rVV10 gives Ge_S (site 3 of 3) in monoclinic hafnium trisulfide (P21/m) (1-in-24 replacement) (remark: doubtful: the moment doesn't fit the electron count, so bands are partly filled on this k-mesh) a net spin moment of the cell of 1.556 μB and a largest spin moment on one atom of 0.407 μB.
WC gives In_Si in monoclinic MgZnSiO4 (C2/m) (1-in-4 replacement) a net spin moment of the cell of 1 μB and a largest spin moment on one atom of 0.231 μB.
DFT-r2SCAN gives Va_Br⁰ in tetragonal InSb2O4Br (P4/mmm) (32 atoms per supercell) (remark: doubtful) a net spin moment of the cell of 0.099 μB and a largest spin moment on one atom of 0.002 μB.
sX-LDA gives B_N in tetragonal manganese mononitride (I4/mmm) (1-in-16 replacement) (remark: doubtful: the k-mesh, or the interpolation on it, may be too coarse) a net spin moment of the cell of 1.417 μB.
PBEsol+SOC gives Zn_Co in tetragonal Ir2CoNi (I4/mmm) (x_Zn = 20%) (remark: doubtful) a net spin moment of the cell of 2.756 μB.
BEEF-vdW gives triclinic NbSi7N8O4 (P1) (two solute atoms far from each other) a net spin moment of the cell of 2 μB and a largest spin moment on one atom of 0.733 μB.
DFT-PBEsol predicts that P_O (site 2 of 3) in orthorhombic germanium dioxide (Ama2) (1-in-24 replacement) has a net spin moment of the cell of 1 μB and a largest spin moment on one atom of 0.472 μB.
r²SCAN+rVV10 gives Ru_W in orthorhombic tungsten trioxide (Pbcn) (1-in-8 replacement) a net spin moment of the cell of 2 μB and a largest spin moment on one atom of 0.895 μB.
DFT-PBEsol predicts that Ir substituting for Pt in Ti2Pt2InBi (Fdd2) (1 in 8) (remark: doubtful) has a net spin moment of the cell of 0.001 μB and a largest spin moment on one atom of 0.000 μB.
DFT (LDA) gives Sn substituting for P (next to 4 In) in In2Al3P5 (I-4m2) (1 in 25) (remark: doubtful) a net spin moment of the cell of 0.090 μB and a largest spin moment on one atom of 0.014 μB.
vdW-DF gives Va_Pd⁰ in orthorhombic MgPdCuO4 (Imma) (28 atoms per supercell) (remark: doubtful: the moment doesn't fit the electron count, so bands are partly filled on this k-mesh) a net spin moment of the cell of 7.464 μB and a largest spin moment on one atom of 0.802 μB.
DFT-PBEsol gives Lu substituting for Nb in InNbO4 (P2/c) (1 in 4) a net spin moment of the cell of 2 μB and a largest spin moment on one atom of 0.296 μB.